1. pristine Pt(111) surface, reaction N2H4 → NH2* + NH2* (dissociative adsorption), surface supercell of 1.07 nm²: r2SCAN+rVV10 (remark: a structure isn't fully relaxed) qB(reacting Pt, TS) 0.23 e